Ga3AlP4 (space group P-43m), Hf on Al's site, an ordered alloy, in the growth that favours it most, with chemical potentials relative to the elements of -2.71 eV for Hf and -1.33 eV for Al; r2SCAN with HSE06 band edges (remark: not checked against measurements); formation energy at the VBM for charge state +1 1.25 eV; formation energy at the VBM for charge state 0 2.92 eV; formation energy at the VBM for charge state -1 5.05 eV; defect formation enthalpy with the Fermi energy at midgap 2.39 eV
bare α-quartz SiO$_{2}$(0001), closed by siloxane bridges, one impact of a neutral 50 eV Ar atom, impacting along the normal, in-plane distances 1.66 Å from the uppermost O and 1.59 Å from an O 0.2 Å below the top, at 0 K; r2SCAN (remark: not checked against measurements; a longer run might end differently; one trajectory, not a mean); long-term energy change, relaxed Ar-bearing slab and sputtered species at rest, relative to the intact slab plus the free Ar projectile 2.16 eV
In-Zn-O in the amorphous phase (In:Zn at. ratio 1:2), Zn atom (bonded to 4 O at 1.95 to 1.96 Å), undefected host, quenched structure no. 3; r2SCAN with semicore states (remark: such values missed their lab check; a learned potential made the glass); ⁶⁷Zn NQCC (C_Q) 25.7 MHz
4H-SiC (space group P6$_{3}$mc, No. 186), N incorporated on the C sublattice next to Mg incorporated on the Si sublattice, most stable geometry for each charge state; HSE06 (remark: not checked against measurements); lowest of the three principal elastic dipole components, charge -1, Fermi level pinned to the VBM (positive = lattice dilation) 5.1 eV; elastic dipole P$_{mid}$ (intermediate eigenvalue, positive for outward expansion of the crystal), charge -1, E$_{F}$ = VBM 6.1 eV; P$_{1}$ in the -1 charge state for E$_{F}$ = E$_{v}$ (elastic dipole principal values ordered P$_{1}$ ≥ P$_{2}$ ≥ P$_{3}$, positive for dilatation of the crystal) 8.0 eV
clean (0001) surface of ruthenium, band of the antisymmetric stretch of H bonded to Ru and Si (mixed with the bend of SiH bonded to three Ru; symmetric stretch of H bonded to Ru and Si; one mode per cell) at the reacting site before the step SiH3* → SiH2* + H* (earlier: SiH4 dissociates at its bond to H), 1.0 nm² per periodic cell; PBEsol (remark: not checked against measurements; other bonds also changed, which the equation doesn't show); IR intensity per cell with the field normal to the surface 3.6 km/mol
migration of the H atom from a deeper site toward the Si-terminated (10$\bar{1}$2) surface of TaSi$_{2}$, least strongly bound atom of the H adlayer (9.8 nm⁻², 10 per cell), from its lowest-energy site within 2.15 Å below the surface to its lowest-energy adsorption site, other adatoms remaining on the surface; BEEF-vdW on rescaled rev-vdW-DF2 geometries (remark: not checked against measurements; metastable, as a structure with another adatom moved lies lower); overall electronic energy barrier (w/o ZPVE) 0.21 eV
C (space group Fd$\bar{3}$m, No. 227), substitutional Sn next to substitutional Mg, charge -1, spin 1/2, about C1 symmetry, nucleus: C with 4 C at 1.45 to 1.55 Å, 4.37 Å from the atom with the most spin; r2SCAN on HSE06 geometries; local spin population from Voronoi analysis 0.014 electrons
amorphous indium gallium zinc oxide with an atomic ratio of In:Ga:Zn = 1:4:1, O atom (bonded to 1 In and 2 Ga at 1.84 to 2.17 Å), undefected host, quenched structure no. 8; r2SCAN with semicore states (remark: such values missed their lab check; a learned potential made the glass); electric quadrupole coupling constant C_Q of the O-17 nucleus 3.77 MHz
Pd$_{2}$Si (space group P$\bar{6}$2m, No. 189), Pt diffusion by exchange with a vacancy, substitutional on the Pd site, paired with a Pd vacancy, chemical potentials limited by the elemental phases or spontaneous vacancy formation, competing compounds neglected; r2SCAN (remark: this method missed its lab check; diffusion in real samples may be far faster); activation energy of diffusion with equilibrium vacancies, Pd-rich 2.55 eV; activation energy of diffusion with equilibrium vacancies, Si-rich 1.51 eV
hydroxylated α-Al$_{2}$O$_{3}$(0001) slab carrying 15.3 bridging OH groups per square nanometer of surface, Ta atom (in Br5Ta; bonded to 5 Br, and to O of the surface) of reacted TaBr5 (turned into Br5HOTa (with OH from the slab, with no bond to the surface)), at a coverage of 0.73/nm²; PBEsol ΔSCF on r2SCAN+rVV10 geometries (remark: not checked against measurements; other products may be lower; less sure, as electrons probably drifted into a level that the hole pulls down; less sure for a transition metal in a compound); Ta 4f7/2 CLS relative to Ta coordinated to 5 Br in an isolated TaBr$_{5}$ molecule -2.58 eV
the aqueous cleavage of the Ge-O bond of Ge(OH)3-OSiH3 (a cluster model of SiGe's oxide) by OH⁻, 6 further explicit waters, etchant at 1 mol/L, associative path; ωB97M-V/C-PCM//B3LYP-D4 (remark: this method missed its lab check); Gibbs free energy of the reactant complex relative to the separated reactants at 25 °C -20.1 kJ mol⁻¹; ΔG‡(TS1) vs. separated reactants (Ge–O formation, 25 °C) 1.8 kJ mol⁻¹; G$_{rel}$ of the 1st intermediate (adduct, T = 25 °C, referenced to separated reactants) 0.7 kJ mol⁻¹; ΔG(separated reactants → adduct Int2) at 25 °C -35.4 kJ mol⁻¹; TS3 free energy vs. free reactants (Ge-O bond rupture, 25 °C) -0.5 kJ mol⁻¹; relative free energy of the product complex (PC) at 25 °C, with the sum of the isolated reactants set to zero -17.1 kJ mol⁻¹
gaseous BiI2, name: bismuth diiodide; binary-encounter-Bethe (BEB) theory on G0W0 levels//ωB97X-D3(BJ) (remark: not checked against measurements); electron-impact total ionization cross section (TICS) at 50 eV 17.0 Å²; electron-impact total ionization cross section (TICS) at 70 eV 16.3 Å²; electron-impact total ionization cross section (TICS) at 100 eV 14.6 Å²; electron-impact total ionization cross section (TICS) at 200 eV 10.3 Å²; electron-impact total ionization cross section (TICS) at 500 eV 5.52 Å²; electron-impact total ionization cross section (TICS) at 1000 eV 3.22 Å²
a-Al$_{2}$O$_{3}$-coated a-InGaZnO$_{4}$, In atom (bonded to 5 O at 2.07 to 2.19 Å; 2.7 Å from the defect's centre; 6.1 Å into the amorphous InGaZnO4 from the interface) at an O vacancy with added 2 H (charge +4; 6.3 Å into the amorphous InGaZnO4 from the interface) in a stack; PBEsol ΔSCF on HSE06 geometries (remark: atoms' shifts narrowly missed their lab check; one small model of the interface; includes a wider rearrangement of the stack; an unsure alignment; the passivant doesn't stay bonded at the defect); In 3d chemical shift relative to the same atom in the absence of the defect 0.60 eV; initial-state term of ΔE$_{B}$(In 3d) relative to the same atom in the defect-free model 0.61 eV; final-state contribution to the In 3d core-level shift relative to the same atom without the defect -0.01 eV
H interstitial in low-density amorphous InGaZnO$_{4}$ (4.75 g/cm³), S5 (168-atom structural model); DD-PBE0 + transition-state theory with r2SCAN prefactors (remark: a learned potential made the glass; the activation energy is too high, to judge by measurements); log10 of the diffusion pre-exponential factor D$_{0}$ in cm²/s, charge state +1, 100 to 400 °C -0.8
HfN (space group Fm$\bar{3}$m, No. 225), randomly distributed substitutional F on N sites, 24% of N sites, equivalent to 12.0 per 100 total lattice sites; r2SCAN on PBEsol geometries (remark: the lattice partly rebuilt itself on relaxing; a cell changed shape, which a film might not allow); Fermi-level DOS per atom 0.29 states/(eV atom)
Cu (space group Fm-3m), cleavage through a sheet of Te on Cu sites in the (100) plane, 3.92 Te per nm² or 1 per 4 primitive cells of the plane, neutral cell, cut between atomic planes 1.79 Å apart; r2SCAN; unrelaxed separation energy at an opening displacement of 0.25 Å 0.191 J/m^2; unrelaxed separation energy at an opening displacement of 0.45 Å 0.482 J/m^2; unrelaxed separation energy at an opening displacement of 0.53 Å 0.609 J/m^2; unrelaxed separation energy at an opening displacement of 0.65 Å 0.799 J/m^2; unrelaxed separation energy at an opening displacement of 0.9 Å 1.162 J/m^2; unrelaxed separation energy at an opening displacement of 1.4 Å 1.692 J/m^2